Computed values

Ge1 Si2 (Pmna, orthorhombic) was studied in DFT-r2SCAN, where its lattice constant a equals 3.900 Å, its unit-cell edge length b equals 11.71 Å and its lattice parameter c equals 5.501 Å.
Within DFT-r2SCAN, a Hf-on-Ti substitution (next to 6 Ga and 6 Ti) in Ga1 Ti2 (Cmcm, orthorhombic) (4.17% Hf) is found to have a lattice constant a of 3.044 Å, a unit-cell edge length b of 14.00 Å, a lattice parameter c of 4.571 Å, an average bond length at the dopant site (12 nearest neighbors) of 2.916 Å and a per-atom volume change ΔV/V_0 of 0.865 %.
Within DFT-r2SCAN, Al2 Co1 Rh1 (Fm-3m, cubic) is found to have a lattice constant a of 5.819 Å, a mass density of 7.275 g cm⁻³, a mean distance to the closest neighbouring atom of 2.520 Å and a smallest interatomic separation of 2.520 Å.
Within DFT-r2SCAN, C2 Si1 Zr1 (P3m1, trigonal) is found to have a lattice constant a of 3.380 Å and a lattice parameter c of 5.402 Å.
Within DFT-r2SCAN, Cu3 La2 Pd1 Sn4 (C222, orthorhombic) is found to have a lattice constant a of 6.418 Å, a unit-cell edge length b of 6.431 Å and a lattice parameter c of 10.57 Å.
A Zn-on-Al substitution in Ag2 Al1 Cu1 (P4mm, tetragonal) (1 in 8) was studied in DFT-r2SCAN, where its lattice constant a equals 2.968 Å, its lattice parameter c equals 6.857 Å, its average bond length at the dopant site (13 nearest neighbors) equals 2.764 Å and its per-atom volume change ΔV/V_0 equals -0.119 %.
Within DFT-r2SCAN, V substituting for Te in gamma-TeO2 (P212121) (1 in 8) is found to have a lattice constant a of 4.287 Å, a unit-cell edge length b of 5.084 Å, a lattice parameter c of 8.643 Å, an average bond length at the dopant site (4 nearest neighbors) of 1.831 Å and a per-atom volume change ΔV/V_0 of -1.093 %.
Cd1 Mg1 Te5 Zn3 (R3m, rhombohedral) was studied in DFT-r2SCAN, where its lattice constant a equals 4.426 Å, its lattice parameter c equals 54.61 Å, its mass density equals 5.221 g cm⁻³, its mean distance to the closest neighbouring atom equals 2.680 Å and its smallest interatomic separation equals 2.638 Å.
Within DFT-r2SCAN, As5 Ga6 In1 P2 (Imm2, orthorhombic) is found to have a lattice constant a of 4.001 Å, a unit-cell edge length b of 4.008 Å and a lattice parameter c of 39.79 Å.
Within DFT-PBEsol, a (101) film of Ca4 Sr3 (about 9 Å thick ({710} on the underlying cubic axes)) is found to have a lattice constant a of 4.561 Å, a unit-cell edge length b of 30.63 Å, a mean distance to the closest neighbouring atom of 3.803 Å and a thickness d from the bottommost to the topmost atom of 8.162 Å.
A Sn-on-As substitution in As3 Ga4 In2 Sb3 (P31m, trigonal) (1 in 9) was studied in DFT-r2SCAN, where its lattice constant a equals 7.412 Å, its lattice parameter c equals 7.053 Å, its average bond length at the dopant site (4 nearest neighbors) equals 2.667 Å and its per-atom volume change ΔV/V_0 equals 1.076 %.
A Co-on-Ni substitution in Hf2 Ni1 Zr1 (P4/mmm, tetragonal) (1 in 8) was studied in DFT-r2SCAN, where its lattice constant a equals 3.193 Å, its lattice parameter c equals 7.464 Å, its average bond length at the dopant site (8 nearest neighbors) equals 2.737 Å and its per-atom volume change ΔV/V_0 equals -0.166 %.